1. HCdOF (Pmn2_1, No. 31): SevenNet-0 (machine-learned potential) E_form -1.54 eV/atom